{"compound": "free-standing (010) slab of polar orthorhombic (Pca21) Hf0.5Zr0.5O2 with 6 cation layers", "system": "polar axis along c, alternating Hf and Zr planes, 3 H2O adsorbed per 27 Å² surface cell on each side", "method": "LDA on r2SCAN+rVV10 geometries", "remark": "the same calculation in r2SCAN+rVV10 missed its lab check", "specific surface energy (mean of both faces, relative to the crystal and free H2O at 0 K) [J/m²]": -1.0, "total-energy change on adsorption per H2O added to the pristine slab (negative if stabilizing) [eV]": -1.654}
{"compound": "Cl solute atom in the Σ9 (221)/[1-10] symmetric tilt GB of face-centred cubic Cu", "system": "one solute per 0.77 nm² of boundary area", "method": "RPBE", "remark": "the same calculation in r2SCAN missed its lab check", "energy change on moving the solute from a substitutional site in bulk Cu to the most stable segregation site [eV]": -0.64}
{"compound": "Fe adatom on a free-standing 1H-WSe2 monolayer with a nearest-neighbour Se divacancy in the top layer", "method": "RPBE on r2SCAN+rVV10 geometries", "remark": "the same calculation in r2SCAN+rVV10 missed its lab check", "binding energy at the global-minimum site with respect to the free atom, positive if bound [eV]": 3.36, "saddle-point energy for permeation relative to the free atom [eV]": -0.68, "energy of the lowest-energy site referenced to the adatom on the pristine sheet [eV]": -2.53, "transition-state energy for passing through the sheet, relative to an adatom on the pristine sheet [eV]": 0.15}
{"compound": "Co(CO)3(NO) adsorption on OH- and H-covered Si(100)-2×1, one OH and one H per dimer, all OH on the same side of the row", "system": "non-dissociative adsorption, θ = 0.85 nm⁻²", "method": "r2SCAN+rVV10", "remark": "at best metastable, as a reacted form is lower in r2SCAN+rVV10", "net atoms-in-molecules (Bader) charge on the adsorbate [e]": -0.01, "vacuum energy level shift on adsorption [eV]": -0.03}
{"compound": "gas-phase reaction Li(OiPr) → LiH + Me2CO", "method": "r2SCAN-D4//PBE0-D3(BJ)", "remark": "not checked against measurements", "ΔrH(298 K) [kJ/mol]": 192.9}
{"compound": "zinc-blende InP", "space_group": "F-43m", "system": "interstitial H, in the lowest form on its migration path", "method": "DFT (PBEsol)", "remark": "the same calculation in r2SCAN missed its lab check", "lowest eigenvalue of the elastic dipole tensor in charge state +1, with the Fermi level at the VBM (positive for lattice expansion) [eV]": 5.0, "second-largest principal value of the elastic dipole tensor Pij at q = +1 with the Fermi level at the valence band edge (positive sign for expansion) [eV]": 5.0, "P1 in the +1 charge state for EF = Ev (elastic dipole principal values ordered P1 ≥ P2 ≥ P3, positive for dilatation of the crystal) [eV]": 7.7}
{"compound": "gas-phase abstraction Ru(C2H5)Cp(CO)2 + OH → Ru(C2H4)Cp(CO)2 + H2O", "method": "r2SCAN-D4//ωB97X-D3(BJ)", "remark": "the same calculation in ωB97M-V missed its lab check on activation energies", "enthalpy barrier at 298 K with respect to the free reactants on the doublet potential energy surface [kJ/mol]": -31.7}
{"compound": "amorphous HfO2 surface with an OH density of 6.7 nm⁻²", "system": "reaction [C4H12NSi]* + Ru(tmm)(CO)3 → [C4H12NSi]Ru(tmm)(CO)2* + CO (Ru(tmm)(CO)3 = tricarbonyl(trimethylenemethane)ruthenium) at a full inhibitor layer of bis(dimethylamino)dimethylsilane (bound by SiMe2(NMe2)2 + H* → SiC4H12N* + C2H7N; 1.7 per nm²), 1.19 nm² of surface per supercell", "method": "optB88-vdW//r2SCAN+rVV10", "remark": "not checked against measurements; one patch of a glass that a learned potential made", "ΔEr for forming the adsorbed products from the non-interacting reactants [eV]": 0.90, "E(separated products) − E(separated reactants) [eV]": 0.91}
{"compound": "amorphous InGaZnO4 cooled from the melt at 270 K/ps", "system": "O atom (bonded to 1 In, 1 Ga and 1 Zn at 1.83 to 2.16 Å), pristine structure from quench run 4", "method": "r2SCAN meta-GGA", "remark": "such values missed their lab check; a learned potential made the glass; the sign means little, as η is near 1", "C_Q(¹⁷O) [MHz]": -4.62, "EFG tensor asymmetry": 0.94}
{"compound": "P21/c-Hf0.5Zr0.5O2", "system": "cell and ions relaxed to zero stress, single Hf16Zr16O64 SQS cell", "method": "DFT-LDA", "shortest lattice parameter of the pseudocubic cell [angstrom]": 5.066, "intermediate pseudocubic lattice parameter [angstrom]": 5.161, "longest pseudocubic lattice constant [angstrom]": 5.228}
{"compound": "aqueous cleavage of the Si-O bond of Si(CH3)3-OSiH3 (a cluster model of a low-k organosilicate) by NH2OH (by its O)", "system": "associative pathway, 3 additional explicit waters, etchant concentration 1 mol/L", "method": "r2SCAN-D4/SMD//B3LYP-D4", "remark": "this method missed its lab check", "Gibbs energy of activation at 25 °C taken as the largest increase from the reactants or any preceding minimum [kJ/mol]": 107.9, "log10 of the Eyring rate constant per bond (s⁻¹) at 25 °C and 1 M etchant": -6.1}
{"compound": "CH3_ads → CH2_ads + H_ads on silicon-terminated tetragonal MoSi2(112)", "method": "rev-vdW-DF2", "remark": "not checked against measurements", "surface reaction energy ΔE, each adsorbate in its own cell [eV]": 0.45}
{"compound": "hydroxylated α-Al2O3(0001), with 15.3 bridging OH per nm²", "system": "band of the O-H stretch of weakly hydrogen-bonded OH bonded to two Al and Mo (one mode per cell) at the reacting site after the step O-H* + O-MoF5* → (O)2MoF4* + HF (earlier: MoF6 binds at O-H and loses F as HF), 1.4 nm² cell", "method": "DFT (PBEsol)", "remark": "such values missed their lab check in r2SCAN+rVV10; the product may have lower forms", "ω_harm [cm⁻¹]": 3612}
{"compound": "the gas-phase dissociation ZrCp(NH2)2 → Zr(NH2)2 + Cp", "method": "PBE0-D3(BJ)//ωB97X-D3(BJ)", "remark": "not checked against measurements; a ground state's spin is unsure", "dissociation energy at 0 K [eV]": 4.54}
{"compound": "gaseous SiI4", "system": "N2 bath gas at 100 Pa, reactant at 10 Pa", "method": "unimolecular rate theory on PBE0-D3(BJ)", "remark": "the same calculation in ωB97M-V missed its lab check on main-group rates", "lg(k_upper / s⁻¹) at 100 °C, one-step unimolecular decomposition, sum over channels": -20.1, "lg(k_upper / s⁻¹) at 200 °C, one-step unimolecular decomposition, sum over channels": -13.0, "lg(k_upper / s⁻¹) at 300 °C, one-step unimolecular decomposition, sum over channels": -8.4, "lg(k_upper / s⁻¹) at 400 °C, one-step unimolecular decomposition, sum over channels": -5.4, "lower bound on the temperature at which the total one-step unimolecular decomposition rate reaches 0.01 s⁻¹ [°C]": 565}
{"compound": "a-In–Ga–Zn–O with cation ratio In:Ga:Zn = 1:3:2", "system": "O atom (bonded to 2 Ga and 1 Zn; 3.37 Å from the defect) at an O vacancy holding one H (charge -1; as H on metal; the missing O was bonded to 1 In, 1 Ga and 2 Zn; nearest metals Ga at 1.5 Å, Zn at 1.9 Å, Zn at 2.6 Å, In at 2.7 Å and Ga at 3.6 Å)", "method": "HSE06 on r2SCAN geometries", "remark": "such values missed their lab check; a learned potential made the glass; it may ionize in a larger cell; metals trap two of the electrons, and in HSE06 such forms are almost never as stable as charge +1", "C_Q(¹⁷O) [MHz]": 5.90}
{"compound": "elementary step SiF2I2* → SiFI2* + F* on the Si-terminated (011) surface of PtSi (axes b < a < c)", "method": "optB88-vdW//rev-vdW-DF2", "remark": "not checked against measurements", "surface reaction energy ΔE, each adsorbate in its own cell [eV]": -1.27}
{"compound": "gas-phase dissociative electron attachment e⁻ + SeCl(OMe) → Se(OMe) + Cl⁻", "method": "B2GP-PLYP-D3(BJ)//ωB97X-D3(BJ)", "remark": "not checked against measurements", "thermochemical threshold at 0 K [eV]": -0.94}
{"compound": "amorphous In-Ga mixed oxide with a molar In-to-Ga ratio of 1:1", "system": "O atom (bonded to 4 In; 2.68 Å from the defect) at an O vacancy holding one H (charge +1; as H on metal; the missing O was bonded to 1 In and 2 Ga; nearest metals Ga at 1.8 Å, In at 2.0 Å, Ga at 2.7 Å, Ga at 3.0 Å and In at 3.2 Å)", "method": "r2SCAN meta-GGA", "remark": "such values missed their lab check; a learned potential made the glass", "C_Q(¹⁷O) [MHz]": 1.98, "EFG tensor asymmetry": 0.76}
{"compound": "niobium disilicide", "space_group": "P6_222", "system": "shear displacement of 1/3[2-1-10] across the (01-10) slip plane, interplanar spacing 0.66 Å at the slip plane", "method": "r2SCAN meta-GGA", "remark": "not checked against measurements", "γ_usf with in-plane atomic positions held fixed and relaxation along the plane normal [mJ/m²]": 2774, "fractional slip displacement at the energy maximum, relaxed only along the plane normal": 0.28, "theoretical shear strength from the maximum slope of the γ-surface slip path, with relaxation only perpendicular to the slip plane [GPa]": 36.06}
{"compound": "Al substituted for Ti at the (011) twin boundary in TiSi2 (C54 structure)", "system": "solute loading 3.53 atoms nm⁻², a the shortest axis, c the longest", "method": "PBEsol + Landauer transport", "remark": "the same calculation in r2SCAN missed its lab check on pure metals' clean boundaries; may not be converged", "additional specific resistance due to the solute [fΩ m²]": 1.2, "area-normalized resistance [fΩ m²]": 1.98, "⟨R⟩, average electron reflection probability [%]": 54.8, "Landauer G/A [×10¹⁵ S/m²]": 0.2765}
{"compound": "layered hexagonal polymorph of GaN (kept unbuckled) with zinc on 18.8% of the metal sites and 6.25% of the nitrogen sites vacant for charge balance", "system": "cell and ions relaxed to zero stress, single Ga39Zn9N45 SQS cell", "method": "DFT (PBEsol)", "remark": "not checked against measurements", "unit-cell edge length a [angstrom]": 3.354, "unit-cell parameter c [angstrom]": 4.623}
{"compound": "antipolar orthorhombic (Pbca) Hf0.5Zr0.5O2 with Ge on 9.38% of the cation sites", "system": "stress-free, one quasi-random Zr15Hf14Ge3O64 cell", "method": "r2SCAN meta-GGA", "remark": "not checked against measurements", "E − E_Pca2_1 [meV per formula unit]": 43.5}
{"compound": "B at the coincidence interface of Ru(0001) with Al-terminated α-Al2O3(0001)", "system": "solute at an Ru site, 2.5 Å from the interface plane, 0.76 nm² of interface per solute atom, matching 3:1 surface unit cells, rotated 30°, Al2O3 at -1.6% and -1.6% strain", "method": "r2SCAN meta-GGA", "remark": "not checked against measurements; an idealized interface, with no sites tried inside the Al2O3; the cell's two interfaces act on each other across the thin layer; a lower structure may exist", "segregation energy relative to an interstitial site in bulk Ru (negative = favorable segregation) [eV]": 0.85}
{"compound": "reactant complex of the gas-phase reaction Hf(CH3O)3Cp + Si(NH2)4 → Hf(CH3O)2(NH2)Cp + Si(NH2)3(OCH3)", "system": "singlet; second reactant: a molecular model of an amino group; surface modeled: silicon nitride", "method": "ωB97X-D3(BJ)", "Hf-O internuclear distance for the bond broken in going from reactants to products [angstrom]": 2.08, "Mayer bond order for the hafnium–oxygen bond that undergoes cleavage in the reaction": 0.81, "Si-N internuclear distance for the bond broken in going from reactants to products [angstrom]": 1.76, "Mayer bond order for the silicon–nitrogen bond that undergoes cleavage in the reaction": 1.02, "separation of the hafnium and nitrogen atoms between which the reaction forms a bond [angstrom]": 2.41, "bond order (Mayer) of the Hf–N bond formed on going from reactants to products": 0.36}
{"compound": "dissociation of adsorbed Ir(cyclo[CCHCHCHCH])(C2H4)2 into Ir(C2H4)2* and cyclo[CCHCHCHCH]* on Ir(211)", "method": "rev-vdW-DF2", "remark": "this method puts whole depositions too far uphill", "surface reaction energy ΔE, each adsorbate in its own cell [eV]": 0.03}
{"compound": "reaction NH3* → NH2* + H* on Ru(0001) precovered with 2.9 tmm per nm²", "system": "1.02 nm² cell, tmm: trimethylenemethane", "method": "RPBE//rev-vdW-DF2", "remark": "the reactant is unbound in this method, so this means little", "transition-state energy relative to the adsorbed reactant [eV]": 1.13}
{"compound": "gaseous AgCl(NH3)⁺", "system": "doublet, cation of: amminechlorosilver", "method": "ωB97X-D3(BJ)", "zero-point energy EZP [eV]": 1.066, "lowest harmonic frequency [cm⁻¹]": 48, "highest harmonic vibrational frequency [cm⁻¹]": 3588}
{"compound": "amorphous In-Ga oxide (In:Ga = 1:5)", "system": "O atom (bonded to 3 Ga; 3.36 Å from the defect) at interstitial H (charge +1; as a hydroxyl; nearest metals Ga at 2.4 Å, Ga at 2.6 Å, In at 2.7 Å, Ga at 2.9 Å and Ga at 3.6 Å)", "method": "LAK on r2SCAN geometries", "remark": "such values missed their lab check; a learned potential made the glass", "C_Q(¹⁷O) [MHz]": 4.38}
{"compound": "interstitial Ir in amorphous SiO2", "system": "charge state +3, averaged over the lowest-energy site in each cell", "method": "r2SCAN meta-GGA", "remark": "a learned potential made the glass", "Bader charge of Ir [e]": 1.46, "spin moment of the whole cell (N↑ − N↓) [μB]": 1}
{"compound": "α-cristobalite SiO2(101) with 2.4 OSiMe3 and 2.4 OH per nm²", "system": "etch step (*O)Si(CH3)3 + HCl(g) → (*O)SiCl(CH3)2 + CH4(g) (HCl replacing CH3), 1.63 nm² cell", "method": "transition-state theory on RPBE//r2SCAN+rVV10", "remark": "r2SCAN+rVV10 missed its lab check on barriers", "common logarithm of the reaction frequency per free site in s⁻¹ at 25 °C, gas supplied at 1 Torr": -27.8, "common logarithm of the reaction frequency per free site in s⁻¹ at 250 °C, gas supplied at 1 Torr": -14.9, "common logarithm of the reaction frequency per free site in s⁻¹ at 600 °C, gas supplied at 1 Torr": -8.0}
{"compound": "interstitial Ru in amorphous La2O3", "system": "q = +3, midgap Fermi level, mean over the most stable site in each supercell", "method": "HSE06 on r2SCAN geometries", "remark": "not checked against measurements; a learned potential made the glass; the glass settled further in some cells", "solution energy referenced to the isolated Ru atom [eV]": -4.87}